Computed values

When YIn3O6 (R3) is calculated with PBEsol (remark: doubtful), the hole eff. mass (directional harmonic avg.) is 3.283 m_0.
When Ta3SbN4O4 (Cm, no. 8) is calculated with r²SCAN, the hole eff. mass (directional harmonic avg.) is 1.298 m_0.
We ran revPBE on cubic BaSnO3 (Pm-3m) (-1% uniaxial strain along [001]) (remark: doubtful) and found that its hole eff. mass (directional harmonic avg.) is 1.036 m_0.
When AgBiCl4 (C2/m, no. 12) is calculated with optB88-vdW (remark: doubtful), the hole eff. mass (directional harmonic avg.) is 1.906 m_0.
When PbGeMoO6 (P312, no. 149) is calculated with PBE, the hole eff. mass (directional harmonic avg.) is 0.636 m_0, the modulus of rigidity (Hill average) is 36.01 GPa, the Hill-averaged Young's modulus is 95.96 GPa, the elastic modulus C11 is 204.0 GPa and the elastic modulus C12 is 118.7 GPa.
We ran PBE on Ba3ZrHf2O9 (P4/mmm, no. 123) (remark: doubtful) and found that its hole eff. mass (directional harmonic avg.) is 1.264 m_0.
We ran LDA on InGa3Al2N6 (R3, no. 146) (biaxial ε∥ = +1.5%, (0001) plane) and found that its hole eff. mass (directional harmonic avg.) is 0.492 m_0.
We ran PBE on Cs2AgGaCl6 (P-3m1, no. 164) (+0.8% uniaxial deformation along [0001]) (remark: doubtful) and found that its hole eff. mass (directional harmonic avg.) is 4.707 m_0.
We ran PBE on KHgBr3 (R3c, no. 161) (remark: doubtful) and found that its hole eff. mass (directional harmonic avg.) is 0.799 m_0.
When ScGe2SbSe5 (P3m1, no. 156) is calculated with PBEsol, the hole eff. mass (directional harmonic avg.) is 0.914 m_0.
When Ge3Si5 (Cm, no. 8) (+3% [100] uniaxial strain, lateral dimensions fixed) is calculated with PBEsol (remark: doubtful: the gap is so narrow that the bands may be inverted), the hole eff. mass (directional harmonic avg.) is 0.161 m_0.
When LaYAl2O6 (R32) (-1.5% biaxial strain in the (0001) plane) is calculated with LDA, the hole eff. mass (directional harmonic avg.) is 1.649 m_0.
When AgScF4 (R-3m) is calculated with LDA (remark: doubtful), the hole eff. mass (directional harmonic avg.) is 3.526 m_0.
We ran PBE on Mg2SnSiO6 (Cm, no. 8) (remark: doubtful) and found that its hole eff. mass (directional harmonic avg.) is 1.785 m_0.
We ran PBEsol on Cs4ZrGeCl12 (R-3m) (remark: doubtful) and found that its hole eff. mass (directional harmonic avg.) is 2.430 m_0.
When CdSnPSb (R3m) is calculated with r²SCAN (remark: doubtful: the gap is so narrow that the bands may be inverted), the hole eff. mass (directional harmonic avg.) is 0.090 m_0.